Calculated properties

Q: What does DD-r²SCAN + one-dimensional multiphonon theory with HSE06 coupling give for osmium replacing gallium in wurtzite gallium(III) nitride (#186) (spin magnetic moments of 0 and 1 μB in charge states +1 and 0, respectively) (remark: other routes probably dominate; such values missed their lab check badly, and real capture can be far faster)?
A: The direct nonradiative multiphonon electron capture cross section at room temperature, initial charge state +1 is 1.4e-14 cm².

Q: What does r²SCAN + one-dimensional multiphonon theory with HSE06 coupling give for mercury replacing silicon in 4H-silicon carbide (at a hexagonal (h) Si lattice site, total spin moment 3 μB in the +1 charge state and 2 μB in the 0 charge state) (remark: other routes probably dominate; such values missed their lab check badly, and real capture can be far faster)?
A: The direct non-radiative multiphonon capture cross-section for holes at room temperature, defect initially in charge state 0 is 7.8e-18 cm².